Formula, Symmetry, Method, Remark, net spin moment [μ_B/atom]
rhombohedral Ni3CuAl3Si, "R3, No. 146", DFT-r2SCAN, -, 0.0
tetragonal CsHf2Rh8Sb2, "P4/mmm, No. 123", DFT-r2SCAN, -, 0.0
orthorhombic MgCdHfS4, "Imma, No. 74", r2SCAN+rVV10, -, 0.0
rhombohedral ordered GeTe0.5Se0.5, "R3m, No. 160", r2SCAN+rVV10, -, 0.0
tetragonal Mg2RhN2, "I4/mmm, No. 139", DFT-r2SCAN, -, 0.0
rhombohedral TiRe2C2, "R-3m, No. 166", DFT-r2SCAN, -, 0.0
tetragonal Hf2Ni2AlSb, "I-42d, No. 122", DFT-r2SCAN, -, 0.0
KSr2PbCuO4, P-1, DFT-r2SCAN, -, 0.0
triclinic LiGdHg16Be2Se20, "P1, No. 1", r2SCAN+rVV10, the magnetic order is undecided, 0.2
BaLu2S4, Pnma, DFT-r2SCAN, -, 0.0
tetragonal tellurium trioxide, "P4_2/nmc, No. 137", DFT-r2SCAN, -, 0.0
orthorhombic Ca5Y2O8, "Immm, No. 71", DFT-r2SCAN, -, 0.0
Ti9Si2C8, P-3m1, DFT-r2SCAN, -, 0.0
LiCu3AlSbO6, P-6c2, DFT-r2SCAN, -, 0.0
trigonal Ti5Ir4, "P-3m1, No. 164", DFT-r2SCAN, the magnetic order is undecided, 0.1
orthorhombic KYHfS4, "Cmcm, No. 63", DFT-r2SCAN, -, 0.0
monoclinic SnTe3, "C2/m, No. 12", r2SCAN+rVV10, -, 0.0
triclinic Ba2Mo2O4(OH)F7, "P1, No. 1", DFT-r2SCAN, -, 0.0
triclinic Cu6Ga6Te5Se7, "P1, No. 1", r2SCAN+rVV10, -, 0.0
monoclinic KTi4O4N2, "P2_1/m, No. 11", DFT-r2SCAN, -, 0.0
trigonal Cd3Sn2TeI4Br4, "P3m1, No. 156", r2SCAN+rVV10, -, 0.0
orthorhombic Ba2EuZn2, "Cmcm, No. 63", DFT-r2SCAN, -, 0.0
tetragonal Na8GdGa5Ge6O24(BH4)2, "P-4, No. 81", DFT-r2SCAN, the magnetic order is undecided, 0.1
rhombohedral YZrCu2As3, "R3m, No. 160", DFT-r2SCAN, -, 0.0